{"compound": "4H-carborundum", "space_group": "P6_3mc, no. 186", "system": "Al incorporated on the C sublattice, 4H structure, h site of the C sublattice, defect charge -1, 1 × 10^20 defects per cm³, scattering by free carriers omitted", "method": "r2SCAN + T-matrix and Boltzmann transport", "remark": "this method missed its lab check on dopants that give free carriers; the defect's scattering is probably a little low", "in-plane (⊥ c) lattice thermal conductivity at 300 K [W/mK]": 214, "κ_ph(300 K) along c [W/mK]": 195}